Calculated properties

* rhombohedral SnCuHoCl$_{6}$ [R$\bar{3}$]: DFT-r2SCAN (remark: 4f levels left out) computed bandgap energy 3.0 eV
* Li4AgCl5 [R-3m]: DD-RSH-CAM with spin-orbit coupling computed bandgap energy 6.9 eV
* rhombohedral Pb$_{2}$SbCl [R$\bar{3}$m]: r2SCAN+rVV10 computed bandgap energy 0.0 eV
* cubic BiLiS$_{2}$ [Fd$\bar{3}$m]: G0W0 with spin-orbit coupling computed bandgap energy 1.9 eV
* tetragonal Be$_{2}$LiKF$_{6}$ [I4]: r2SCAN+rVV10 computed bandgap energy 7.5 eV
* orthorhombic Re$_{12}$HgSr$_{6}$O$_{48}$ [P222]: DFT-r2SCAN computed bandgap energy 3.1 eV
* orthorhombic copper antimony diselenide [Pnma]: HSE06+D3 computed bandgap energy 0.6 eV [lab value: optical gap = 1.05 eV]
* RbK2TbCl6 [R3]: DFT-HSE06 (remark: 4f levels left out) computed bandgap energy 6.6 eV
* trigonal TlGeSbO$_{6}$ [P312]: DD-r2SCANH with spin-orbit coupling computed bandgap energy 3.0 eV
* monoclinic Mn$_{2}$MgN$_{2}$ [C2/m]: DFT-HSE06 computed bandgap energy 0.0 eV
* rhombohedral ScKO$_{2}$ [R$\bar{3}$m]: DFT-HSE06 computed bandgap energy 5.4 eV
* trigonal thallium pyrovanadate [P$\bar{3}$m1]: DFT-HSE06 computed bandgap energy 3.2 eV